First-principles data

crystal; case; functional; result
third intermediate in the aqueous cleavage of the Si-O bond of Si-OH at a corner of the cube Si8O12, whose other corners bear H (a cluster model of SiO2) by water; "3 further explicit waters, in pure water, associative path; at this point: adduct"; ωB97M-V/SMD//B3LYP-D4; "WBI of the Si–O bond to the leaving group 0.37; IAO atomic charge at the Si centre 1.89 e; IAO atomic charge on the departing O atom -0.71 e"
first transition state in the aqueous cleavage of the Si-O bond of Si(CH3)2(OH)-OSi(OH)3 (a cluster model of a low-k organosilicate) by H3PO4 with H3O⁺; "3 further explicit waters, etchant at 1 mol/L, its parts already together, associative path; at this point: Si-O forms"; ωB97M-V/SMD//B3LYP-D4; "WBI of the Si–O bond to the leaving group 0.72; IAO atomic charge at the Si centre 1.67 e; IAO atomic charge on the departing O atom -1.00 e; Wiberg bond index of the forming Si–O bond 0.20"